the gas-phase ion-pair dissociation e⁻ + CdBr₂ → CdBr⁺ + Br⁻ + e⁻ was studied in CCSD(T)//ωB97X-D3(BJ) (remark: not checked against measurements), where its thermochemical threshold energy at 0 K equals 8.58 eV. the gas-phase dissociative ionization e⁻ + Cu(NHMe) → Cu + NHMe⁺ (rearranged) + 2 e⁻ was studied in r2SCAN-D4//ωB97X-D3(BJ) (remark: not checked against measurements), where its thermochemical threshold energy at 0 K equals 8.37 eV. the gas-phase electron-impact dissociative ionization MoO₂I + e⁻ → O⁺ + MoOI + 2e⁻ was studied in r2SCAN-D4//ωB97X-D3(BJ) (remark: not checked against measurements), where its thermochemical threshold energy at 0 K equals 20.16 eV. the gas-phase dissociative electron attachment e⁻ + Htfac → CF3C(OH)CHCO⁻ (rearranged) + CH3 (parent molecule: trifluoroacetylacetone (enol)) was studied in ωB97M-V//ωB97X-D3(BJ) (remark: not checked against measurements), where its thermochemical threshold energy at 0 K equals 0.34 eV. electron-impact cracking of Mo(CO)₃(NH₃) gas to Mo(CO)₂(NH₃)⁺ + CO + 2e⁻ was studied in r2SCAN-D4//ωB97X-D3(BJ) (remark: not checked against measurements; a ground state's spin is unsure), where its thermochemical threshold energy at 0 K equals 9.34 eV. the gas-phase electron-impact dissociative ionization CClBrI₂ + e⁻ → Br⁺ + CClI₂ + 2e⁻ was studied in ωB97M-V//ωB97X-D3(BJ), where its thermochemical threshold energy at 0 K equals 13.87 eV. Within B2GP-PLYP-D3(BJ)//ωB97X-D3(BJ), the dissociative (e,2e) ionization of gas-phase Si(SiH₃)Cl₃ to SiH₃⁺ and neutral SiCl₃ (remark: not checked against measurements) is found to have a thermochemical threshold energy at 0 K of 11.30 eV. Within CCSD(T)//ωB97X-D3(BJ), the gas-phase dissociative ionization e⁻ + MgH(iPr) → Mg(iPr) + H⁺ + 2 e⁻ (remark: not checked against measurements) is found to have a thermochemical threshold energy at 0 K of 16.51 eV. Within ωB97M-V//ωB97X-D3(BJ), SeH⁻ formation through loss of neutral NCO in DEA to gaseous SeH(NCO) (remark: not checked against measurements) is found to have a thermochemical threshold energy at 0 K of 0.36 eV. Within PBE0-D3(BJ)//ωB97X-D3(BJ), the dissociative attachment process e + MoOS → S⁻ + MoO in the gas phase (remark: not checked against measurements) is found to have a thermochemical threshold energy at 0 K of 2.61 eV. Within PBE0-D3(BJ)//ωB97X-D3(BJ), the dissociative attachment process e + TeO₂F → O⁻ + TeOF in the gas phase (remark: not checked against measurements) is found to have a thermochemical threshold energy at 0 K of 1.10 eV. Within r2SCAN-D4//ωB97X-D3(BJ), the gas-phase dissociative ionization e⁻ + ScH(OMe)2 → Sc(OMe)2 + H⁺ + 2 e⁻ (remark: not checked against measurements) is found to have a thermochemical threshold energy at 0 K of 16.56 eV. the gas-phase dissociative ionization e⁻ + SiH3(nPr) → SiH3 + nPr⁺ (rearranged) + 2 e⁻ was studied in ωB97M-V//ωB97X-D3(BJ) (remark: not checked against measurements), where its thermochemical threshold energy at 0 K equals 10.73 eV. Within r2SCAN-D4//ωB97X-D3(BJ), the reaction SnH₃I(g) + e⁻ → SnH₃⁺(g) + I(g) + 2e⁻ (remark: not checked against measurements) is found to have a thermochemical threshold energy at 0 K of 10.46 eV. Within PBE0-D3(BJ)//ωB97X-D3(BJ), the gas-phase ion-pair formation e⁻ + ZnH(NMe2) → ZnH⁺ + NMe2⁻ + e⁻ (remark: not checked against measurements) is found to have a thermochemical threshold energy at 0 K of 10.33 eV. Within CCSD(T)//ωB97X-D3(BJ), the gas-phase dissociative ionization e⁻ + NbMe → Nb⁺ + CH3 + 2 e⁻ (remark: not checked against measurements; an atom's spin-orbit lowering may be too small) is found to have a thermochemical threshold energy at 0 K of 9.30 eV. the gas-phase dissociative electron attachment e⁻ + CrCp → Cr + Cp⁻ was studied in B2GP-PLYP-D3(BJ)//ωB97X-D3(BJ) (remark: not checked against measurements), where its thermochemical threshold energy at 0 K equals 0.68 eV. the gas-phase ion-pair formation e⁻ + RhCl(NH2) → RhCl⁺ + NH2⁻ + e⁻ was studied in B2GP-PLYP-D3(BJ)//ωB97X-D3(BJ) (remark: not checked against measurements; a ground state's spin is unsure), where its thermochemical threshold energy at 0 K equals 10.85 eV. the gas-phase ion-pair dissociation e⁻ + ZrOCl → ZrO⁺ + Cl⁻ + e⁻ was studied in B2GP-PLYP-D3(BJ)//ωB97X-D3(BJ) (remark: not checked against measurements), where its thermochemical threshold energy at 0 K equals 8.10 eV. Within B2GP-PLYP-D3(BJ)//ωB97X-D3(BJ), the gas-phase ion-pair dissociation e⁻ + MoSCl₃ → MoSCl₂⁺ + Cl⁻ + e⁻ (remark: not checked against measurements; spin-contaminated) is found to have a thermochemical threshold energy at 0 K of 8.74 eV. the gas-phase dissociative ionization e⁻ + TiCl3(OiPr) → TiCl3⁺ + OiPr + 2 e⁻ was studied in ωB97M-V//ωB97X-D3(BJ) (remark: not checked against measurements), where its thermochemical threshold energy at 0 K equals 13.13 eV. Within B2GP-PLYP-D3(BJ)//ωB97X-D3(BJ), the gas-phase ion-pair formation e⁻ + ReMe → Re⁺ + CH3⁻ + e⁻ (remark: not checked against measurements) is found to have a thermochemical threshold energy at 0 K of 9.95 eV. Within ωB97M-V//ωB97X-D3(BJ), the gas-phase dissociative ionization e⁻ + Hf(NMe2)3(OMe) → Hf(NMe2)2(OMe)⁺ + NMe2 + 2 e⁻ (remark: not checked against measurements) is found to have a thermochemical threshold energy at 0 K of 9.55 eV. the gas-phase ion-pair formation e⁻ + GeMe3(SiMe3) → GeMe2(SiMe3)⁺ + CH3⁻ + e⁻ was studied in ωB97M-V//ωB97X-D3(BJ) (remark: not checked against measurements), where its thermochemical threshold energy at 0 K equals 9.20 eV.